| Compound | Symmetry | System | Theory | Average DOS within approximately ±0.4 eV of the Fermi level [states/eV per atom] |
|---|---|---|---|---|
| Ag4CuIn | Cm | neutral Cu antisite on the Ag site (next to 8 Ag and 4 In), 36-atom cell | r2SCAN meta-GGA | 0.279 |